Calculated properties

* shorted metal-ferroelectric-metal structure of Pca2_1 HfO₂(001) with Zr(0001) as top and bottom electrodes, 8 cation planes thick, hcp Zr strained to fit the film, abrupt single-domain model, polarization counted from cubic fluorite, at the interface that the polarization points away from: r²SCAN+rVV10 (remark: not checked against measurements; the electrode is strained by up to 7.1%; an electrode reconstructed) out-of-plane separation Δz between the film's outermost cations and the electrode's terminating plane 2.77 Å, rumpling of the electrode's first atomic plane 1.11 Å, Q_Bader/A of the electrode's nearer half 6.52 e/nm², mean O Bader charge (outermost O sites of the film) -1.38 e, largest outward offset of the film's O from its terminal cation layer 1.81 Å
* alpha-quartz GeO₂, pair made of interstitial hydrogen and an oxygen vacancy, charge -1, C2 symmetry, atom: the defect's H, with 1 O as neighbours: r²SCAN (remark: the structure may be metastable in r2SCAN) Einstein frequency along the stiffest axis (all other atoms fixed) 3576 cm^-1, second-highest vibrational wavenumber from the single-atom partial Hessian (all other atoms frozen) 1065 cm^-1, ν̃_E (softest axis, all other atoms fixed) 401 cm^-1
* Gd-substituted polar orthorhombic ZrO₂ with Gd on 12.5% of cation sites and 3.12% of the O sites vacant to compensate it, epitaxially strained to the (001) plane of the polar phase at 0% biaxial strain, in its own lowest-energy orientation, single Zr₂₈Gd₄O₆₂ SQS: r²SCAN (remark: not checked against measurements; 4f levels left out) calculated band gap E_g (counting any defect levels) 3.97 eV
* low-cristobalite SiO₂(101) (single-silanol coverage: 4.9 nm⁻²), band of the Si-O stretch of OH bonded to Si (mixed with the bend of OH bonded to Si; motion of the slab's own bonds; 5 modes per cell) at the reacting site before the step O-H* + Ir(EtCp)(cod) → O-Ir(cod)* + EtCpH (cod = 1,5-cyclooctadiene), 1.6 nm² per periodic cell: PBEsol (remark: not checked against measurements; rough, from few k-points) infrared intensity per cell, sum of the two in-plane polarizations 610 km/mol